Computed values

r2SCAN run on Σ3 (112)[1-10] symmetric tilt CSL boundary in CsCl-type IrAl with Al substituted by S, replacing Al at the most compressed boundary site, coverage of one solute atom per 0.88 nm² (remark: not checked against measurements) finished: E_seg vs. substitutional solute in bulk IrAl (E_seg < 0: segregation favored) = -0.92 eV